According to r2SCAN, Ti₄C₃O (#65) has a Drude plasma frequency in the a direction of 4.3 eV, a plasma energy ħω_p in the b direction of 5.2 eV and a plasma frequency ωp along c of 5.1 eV.
At the r2SCAN+rVV10 and r2SCAN level, Cd3Te2Se (Cc) shows an electron Fröhlich coupling constant of 0.313, a polaronic binding energy of a conduction electron of 6.9 meV, a polaronic electron mass of 0.094 m0, a Fröhlich α (holes) of 0.705, a binding energy of the hole polaron of 16 meV and an effective LO phonon energy ħω_LO of 22 meV.
According to HSE06 + SOC, p-type carriers in Li₂MgSi (#215) has a Seebeck coefficient S at T = 300 K and doping concentration 1e+18 cm⁻³ of 574 μV K⁻¹, a Seebeck coefficient S at T = 300 K and doping concentration 1e+19 cm⁻³ of 376 μV K⁻¹, a Seebeck coefficient S at T = 300 K and doping concentration 1e+20 cm⁻³ of 187 μV K⁻¹ and a Seebeck coefficient S at T = 300 K and doping concentration 1e+21 cm⁻³ of 46 μV K⁻¹.
According to r2SCAN+rVV10, Ba₅Bi₂OTe (#123) (remark: has imaginary modes; without LO-TO splitting) has a highest optical phonon frequency at Γ of 223 cm-1.
According to r2SCAN+U, SrFe₃(P₂O₇)₂ (#14) (at T = 300 K) has a third-order anharmonic force in classically sampled thermal configurations as a percent of the harmonic force of 13, a four-phonon percentage of the total scattering rate of heat-carrying phonons of 6 and a wave-like tunneling share of κL in percent of 15.
At the HSE06 + SOC level, electron transport in irarsite (IrAsS) (#198) shows a Seebeck coefficient S at T = 900 K and doping concentration 1e+18 cm⁻³ of -705 μV K⁻¹, a Seebeck coefficient S at T = 900 K and doping concentration 1e+19 cm⁻³ of -508 μV K⁻¹, a Seebeck coefficient S at T = 900 K and doping concentration 1e+20 cm⁻³ of -324 μV K⁻¹ and a Seebeck coefficient S at T = 900 K and doping concentration 1e+21 cm⁻³ of -191 μV K⁻¹.
According to r2SCAN + SOC, electron transport in Pb₃ZrTi₂O₉ (#8) has a Seebeck coefficient S at T = 300 K and doping concentration 1e+18 cm⁻³ of -619 μV K⁻¹, a Seebeck coefficient S at T = 300 K and doping concentration 1e+19 cm⁻³ of -421 μV K⁻¹, a Seebeck coefficient S at T = 300 K and doping concentration 1e+20 cm⁻³ of -223 μV K⁻¹ and a Seebeck coefficient S at T = 300 K and doping concentration 1e+21 cm⁻³ of -53 μV K⁻¹.
At the r2SCAN+rVV10 level, K₂ThSeS₂ (#12) (at T = 300 K) shows a lattice thermal conductivity (κl) along [100] of 2.0 W m⁻¹ K⁻¹, a b-axis lattice thermal conductivity of 1.7 W m⁻¹ K⁻¹ and a lattice thermal conductivity along [001] of 1.2 W m⁻¹ K⁻¹.
According to HSE06, Rb2MoO4 (C2/m) has an electronic dielectric constant of 2.55, a real part of the refractive index of 1.60, a birefringence of 0.016, a R (below Eg) of 0.053 and an electronic polarizability αe of 11.5 Å³ per formula unit.
According to r2SCAN, CuAu-ordered GaAlN₂ (#115) has a vib. free energy (50 K) of 89 meV per atom, a vib. free energy (100 K) of 88 meV per atom, a vib. free energy (200 K) of 83 meV per atom, a vib. free energy (298 K) of 73 meV per atom, a vib. free energy (600 K) of 10 meV per atom and a vib. free energy (1000 K) of -126 meV per atom.
According to r2SCAN + SOC, p-type carriers in Ag₄CdGe₂S₇ (#9) (remark: The undoped crystal's own electrons and holes change the coefficient by 10 μV/K or more up to 10¹⁸ per cm³ at 900 K, and the second set's often at heavier doping and lower temperature too. Those values hang on the gap, and on giving electrons and holes the same relaxation time. r2SCAN usually makes a gap too narrow. HSE06 gives these bands a gap of 1.85 eV) has a Seebeck coefficient S at T = 600 K and doping concentration 1e+18 cm⁻³ of 676 μV K⁻¹, a Seebeck coefficient S at T = 600 K and doping concentration 1e+19 cm⁻³ of 478 μV K⁻¹, a Seebeck coefficient S at T = 600 K and doping concentration 1e+20 cm⁻³ of 281 μV K⁻¹ and a Seebeck coefficient S at T = 600 K and doping concentration 1e+21 cm⁻³ of 98 μV K⁻¹.
According to r2SCAN, cristobalite silicon(IV) oxide (#92) has a highest polar LO phonon frequency of 1246 cm-1.
At the r2SCAN level, Ca₂NI (#194) (at T = 600 K) shows a lattice thermal conductivity (κl) along [100] of 2.3 W m⁻¹ K⁻¹, a b-axis lattice thermal conductivity of 2.3 W m⁻¹ K⁻¹ and a lattice thermal conductivity along [001] of 1.4 W m⁻¹ K⁻¹.
At the r2SCAN level, Mg₃ZnO₄ (#65) shows a frequency of the strongest IR mode of 376 cm-1, a highest infrared intensity among the vibrational modes of 1526 km/mol, an IR intensity summed over all modes of 4878 km/mol and a highest polar LO phonon frequency of 686 cm-1.
According to HSE06 + SOC, electron transport in YCuSnS₃ (#11) has a peak τ-scaled power factor σS²/τ at 300 K under the constraint abs(S) ≥ 100 μV K⁻¹ of 10 ×10¹⁰ W/(m K² s).
At the r2SCAN level, Zn2SeS (P-4m2) shows a Kurtz–Perry effective second-harmonic generation coefficient dKP of 12.7 pm/V, a maximum second-order NLO coefficient d for co-polarized fundamental and SH waves of 17.4 pm/V and a Miller δ of 0.109 pm/V.
According to r2SCAN, Sr₃Al₂P₄ (#15) has an average Sr vibrational frequency ωav of 110 cm-1, an average Al vibrational frequency ωav of 291 cm-1 and an average P vibrational frequency ωav of 248 cm-1.
At the r2SCAN+rVV10 level, Ba₂YS₃ (#12) (at T = 300 K) (remark: metallic, and in good metals electrons carry most of the heat; the lattice part leaves out scattering by electrons, so may be too high) shows a lattice thermal conductivity (kL) of 6.1 W m⁻¹ K⁻¹, an isotopically pure lattice thermal conductivity of 6.2 W m⁻¹ K⁻¹, a lattice thermal conductivity κL for 100 nm grains of 3.4 W m⁻¹ K⁻¹, a phonon thermal diffusivity Dph of 4.3 mm²/s, an isochoric heat capacity per unit volume of 1.41 MJ/(m³ K) and an anharmonic linewidth/frequency (heat-capacity-weighted, %) of 0.99.
According to r2SCAN, Pd₃S (#63) has a phonon energy ħω below which 50% of the resistivity ρ(77 K) arises of 9.1 meV.
At the r2SCAN level, Y₃InS₆ (#58) (at T = 300 K) shows a lattice thermal conductivity (κl) along [100] of 1.0 W m⁻¹ K⁻¹, a b-axis lattice thermal conductivity of 1.1 W m⁻¹ K⁻¹ and a lattice thermal conductivity along [001] of 2.6 W m⁻¹ K⁻¹.
At the r2SCAN+rVV10 level, lead bromoiodide (PbIBr) (#62) shows an rms vibrational amplitude of Pb in the a direction at 298 K of 0.164 angstrom, an rms displacement of Pb along the b axis at 298 K of 0.161 angstrom, an rms displacement of Pb along c at 298 K of 0.179 angstrom, an rms vibrational amplitude of I in the a direction at 298 K of 0.145 angstrom, an rms displacement of I along the b axis at 298 K of 0.137 angstrom and an rms displacement of I along c at 298 K of 0.144 angstrom.
According to r2SCAN, NbAu₂ (#191) (at T = 600 K) (remark: These force constants put the top of the spectrum at 198 cm⁻¹, where frozen waves give 189, so the fit is doubtful; metallic, and in good metals electrons carry most of the heat; by PBEsol + spin-orbit coupling, their part is 53 W/(m K) at 300 K; the lattice part leaves out scattering by electrons, so may be too high) has a lattice thermal conductivity (kL) of 5.1 W m⁻¹ K⁻¹, an isotopically pure lattice thermal conductivity of 5.1 W m⁻¹ K⁻¹, a lattice thermal conductivity κL for 100 nm grains of 4.4 W m⁻¹ K⁻¹, a phonon thermal diffusivity Dph of 2.1 mm²/s, an isochoric heat capacity per unit volume of 2.39 MJ/(m³ K) and an anharmonic linewidth/frequency (heat-capacity-weighted, %) of 2.6.
According to r2SCAN + SOC, p-type carriers in CuAuAl₂O₄ (#187) (remark: The undoped crystal's own electrons and holes change the coefficient by 10 μV/K or more up to 10¹⁸ per cm³ at 900 K, and the second set's often at heavier doping and lower temperature too. Those values hang on the gap, and on giving electrons and holes the same relaxation time. r2SCAN usually makes a gap too narrow. HSE06 gives these bands a gap of 2.11 eV) has a highest power factor normalised by the relaxation time at 300 K of 26 ×10¹⁰ W/(m K² s), a highest power factor normalised by the relaxation time at 600 K of 57 ×10¹⁰ W/(m K² s) and a highest power factor normalised by the relaxation time at 900 K of 85 ×10¹⁰ W/(m K² s).
At the r2SCAN + SOC level, p-type carriers in AgZnInSe₃ (#8) (remark: The undoped crystal's own electrons and holes change the coefficient by 10 μV/K or more up to 10¹⁹ per cm³ at 600 K and up to 10¹⁹ at 900 K, and the second set's often at heavier doping and lower temperature too. Those values, of which some even have their sign reversed, hang on the gap, and on giving electrons and holes the same relaxation time. r2SCAN usually makes a gap too narrow. HSE06 gives these bands a gap of 0.93 eV) shows a Seebeck coefficient S at T = 300 K and doping concentration 1e+18 cm⁻³ of 567 μV K⁻¹, a Seebeck coefficient S at T = 300 K and doping concentration 1e+19 cm⁻³ of 369 μV K⁻¹, a Seebeck coefficient S at T = 300 K and doping concentration 1e+20 cm⁻³ of 173 μV K⁻¹ and a Seebeck coefficient S at T = 300 K and doping concentration 1e+21 cm⁻³ of 31 μV K⁻¹.
At the r2SCAN level, perovskite LaZrO₂N (at T = 600 K) shows a third-order anharmonic force in classically sampled thermal configurations as a percent of the harmonic force of 19, a four-phonon percentage of the total scattering rate of heat-carrying phonons of 18 and a wave-like tunneling share of κL in percent of 36.
At the r2SCAN level, Ga₂SeS₂ (#44) (at T = 300 K) shows a median group speed of heat-carrying modes in the direction of best heat conduction of 2.0 km/s and a median lifetime of phonons carrying heat along the best-conducting direction of 17 ps.
At the r2SCAN level, LaCrSe₃ (#62) (at T = 300 K) shows a median group speed of heat-carrying modes in the direction of best heat conduction of 1.6 km/s and a median lifetime of phonons carrying heat along the best-conducting direction of 7.6 ps.
According to r2SCAN and HSE06, SrPtIrO₆ (#149) (remark: signs depend on the cell's orientation) has an e14 of -0.12 C/m² and an e22 of -0.18 C/m².
At the r2SCAN+U level, MnGa₄O₈ (#12) (at T = 600 K) shows a median velocity of phonons carrying heat along the worst-conducting direction of 2.6 km/s and a median phonon lifetime (heat-carrying modes, minimum-κ direction) of 8.7 ps.
At the r2SCAN level, KNaNdNbO5 (P4/nmm) shows an average on-site force constant of K of 30 N/m, an average on-site force constant of Na of 77 N/m, an average on-site force constant of Nd of 193 N/m, an average on-site force constant of Nb of 637 N/m and an average on-site force constant of O of 193 N/m.
At the HSE06 + SOC level, p-type carriers in SrLaAgTe₂S (#63) shows a Seebeck coefficient S at T = 300 K and doping concentration 1e+18 cm⁻³ of 413 μV K⁻¹, a Seebeck coefficient S at T = 300 K and doping concentration 1e+19 cm⁻³ of 226 μV K⁻¹, a Seebeck coefficient S at T = 300 K and doping concentration 1e+20 cm⁻³ of 103 μV K⁻¹ and a Seebeck coefficient S at T = 300 K and doping concentration 1e+21 cm⁻³ of 29 μV K⁻¹.
According to r2SCAN and r2SCAN+rVV10, BaSrTeS (#160) has an ordinary index of refraction no (E ⊥ c) of 2.244 and a nc of 2.230.